Within PBEsol, monoclinic C1 N2 Na2 (C2/m) is found to have an ε(0) of 6.6.
IrRhZnGa (F-43m) was studied in PBEsol, where its volume equals 13.3 Å^3/atom.